Simulation summary

Within DFT-r2SCAN, SrZnAl (P6₃/mmc, #194) is found to have a ρ of 3.84 g/cm3, an energy relative to competing phases of 47 meV atom⁻¹, a cohesive energy Ec of 2.52 eV/atom and a N(EF) of 0.68 per eV per atom.